According to PBE, the (100) facet of ZrPtSi₂ (zirconium platinum silicide) in No. 31 (8.1 Å film) has a calculated band gap Eg of 0.00 eV. According to PBEsol, ZrTiS₂ (zirconium titanium sulfide) in No. 99 has a stiffness matrix element C13 of 73.19 GPa, a stiffness matrix element C33 of 169.6 GPa, a stiffness matrix element C44 of 36.79 GPa, a ν (Hill average) of 0.301, a polycrystalline longitudinal sound velocity of 6.165 km/s and a transverse acoustic velocity vT in polycrystalline form of 3.292 km/s.